DFT results

Ta2NbOs (Fm-3m, No. 225); r2SCAN; net magnetization: 0.0 μB/atom
K4CoMo3O12 (P-1, No. 2); r2SCAN+U; mass density: 3.29 g/cm³; E_hull (compound itself excluded from the hull): -1 meV atom⁻¹
(111)-oriented CaCr2Se4 surface (P2/m, No. 10); r2SCAN; surface energy per unit area: 0.5 J m-2
OsPS (P21/c); DD-r2SCANH with spin-orbit coupling; minimum direct energy gap less the fundamental gap with the dielectric-dependent hybrid DD-r²SCANH: 0.42 eV
TlSe-type TlInS2 (I4/mcm); G0W0 from r2SCAN, before the exciton; one-shot GW bandgap before subtracting the exciton binding energy: 1.99 eV
WRu5Si4 (P4/mmm, No. 123); r2SCAN; modulus of rigidity (G): 126 GPa; modulus of elasticity: 331 GPa
ErCo2B2 (I4/mmm), (105) surface, no spin; r2SCAN; surface energy per unit area: 2.4 J m-2
Ba2Ta5O9 (P4/mmm, No. 123); derived from r2SCAN and from the RPA on formation and cohesion (on r2SCAN's orbitals); absolute difference between the RPA and DFT formation energies: 0.041 eV per atom
MgCdFe4O8 (F-43m); r2SCAN+U; calculated smallest direct band-gap energy Eg,dir: 1.98 eV
Sr2OTe (P4/nmm, No. 129); HSE06; cell volume per atom: 27 Å³/atom
alpha-As4S4; r2SCAN+rVV10; formation energy: -0.2 eV per atom; vs experiment: formation enthalpy -34.5 kJ/mol for AsS (realgar (α), 298 K)
NaRhPb2 (Cmcm, No. 63); revTPSS; cell volume per atom: 23 Å³/atom
Sc4Zr3O12 (P-1); diffusion Monte Carlo on cohesion (with LDA's fixed nodes, against r2SCAN); DMC correction to the cohesive energy: 0.04 eV per atom
AlVO3 (R-3, No. 148); r2SCAN+U (remark: the magnetic order is undecided); net magnetization: 0.0 μB/atom
Rb2TeSe2 (Cmc2_1, No. 36); r2SCAN+rVV10; mass density: 4.39 g/cm³; E_hull (compound itself excluded from the hull): -56 meV atom⁻¹; cohesive energy of the solid: 2.89 eV per atom
Mg3O2(OH)2 (P-3m1, No. 164); HSE06; calculated smallest direct band-gap energy Eg,dir: 5.99 eV
(221)-oriented VPt3 surface (Pm-3m, No. 221); r2SCAN; surface energy per unit area: 2.2 J m-2
ZrRhGa5 (P4/mmm, No. 123); r2SCAN; formation energy: -0.6 eV per atom
Ti2TaGe2 (P4/mbm), (201) surface; r2SCAN; surface energy per unit area: 2.0 J m-2
Hf2Mo2C3 (R-3m, No. 166); r2SCAN; bulk elastic modulus: 263 GPa
Ti3NbAu2C2 (P3m1, No. 156); r2SCAN; net magnetization: 0.0 μB/atom
Ca2TaMoO6 (P2_1/m, No. 11); r2SCAN+DMFT at 600 K, paramagnetic; largest instantaneous local magnetic moment along one axis from DMFT: 2.88 Bohr magnetons; maximum persistent local magnetic moment along one axis in the paramagnetic state (DMFT): 2.70 Bohr magnetons; DMFT band gap in the paramagnetic phase: 1.4 eV
SrIr2Al3 (P6/mmm, No. 191); r2SCAN; cell volume per atom: 18 Å³/atom
MnCoSi2 (P2_1, No. 4); derived from the RPA on the volume (on r2SCAN's orbitals); mass density ρ within the random phase approximation (RPA): 6.25 g/cm³
Sr3Ga2O6 (P-1, No. 2); r2SCAN; mass density: 4.70 g/cm³; E_hull (compound itself excluded from the hull): 85 meV atom⁻¹; cohesive energy of the solid: 5.14 eV per atom
MnFeGa2 (Pmmm), (013) surface; r2SCAN; work function Φ: 4.4 eV
delta-TaN (Fm-3m), (110) surface; r2SCAN (remark: perhaps lowered by a distortion); surface energy per unit area: 1.6 J m-2
Li3Ho5S8 (R-3m, No. 166); r2SCAN (remark: 4f moments left out); net magnetization: 0.0 μB/atom
zinc-blende BeSe (F-43m, No. 216); diffusion Monte Carlo on cohesion (with LDA's fixed nodes, against r2SCAN); DMC correction to the cohesive energy: -0.16 eV per atom
Cs2Ca3Br8 (C2/m, No. 12); r2SCAN+rVV10; formation energy: -2.2 eV per atom
Y2SeS2 (Pnma, No. 62); r2SCAN; net magnetization: 0.0 μB/atom
(0001)-oriented BaCa2MgSi2O8 surface (P-3, No. 147); r2SCAN; ionisation energy: 5.8 eV